Simulation summary

At the PBEsol level, N diffusion along the coincidence interface of Cu(111) with N-terminated TiN(111) (lattices matched 4:3 by surface cells, in-plane rotation 30°, TiN lattice strained to fit by -2.4% and -2.4%) (remark: the same calculation in r2SCAN missed its lab check; an idealized interface) shows an energy of the substitutional N above the most stable state of N there of 0.31 eV and an energy of the interstitial N above the most stable state of N there of 0.00 eV.
According to r2SCAN, N diffusion along the coincidence interface of Ru(0001) with Si-terminated 3C-SiC(111) (lattices matched 4:3 by surface cells, in-plane rotation 30°, SiC lattice strained to fit by 1.4% and 1.4%) (remark: this method missed its lab check; an idealized interface) has an energy of the substitutional N above the most stable state of N there of 1.48 eV and an energy of the interstitial N above the most stable state of N there of 0.00 eV.
At the PBEsol level, nitrogen diffusion along the Σ11 (113)[1-10] symmetric tilt grain boundary in face-centered cubic copper (remark: the same calculation in r2SCAN missed its lab check) shows an energy of the substitutional N above the most stable state of N there of 0.84 eV and an energy of the interstitial N above the most stable state of N there of 0.00 eV.